Simulation summary

When R3m InGaZnO4 (11-20) with a Fm-3m Al (111) overlayer is calculated with r2SCAN+rVV10 (remark: this method failed a lab check: work of separation), the work of separation (WoS) is 1.71 J/m². When W (110) on top of Li3PO4 (110) is calculated with r2SCAN+rVV10 (remark: this method failed a lab check: a work of adhesion's change between two substrates), the interfacial cleavage energy is 0.590 J/m², the min(W_sep, 2γ_metal) is 0.588 J/m² and the contact angle θ is 148 degrees.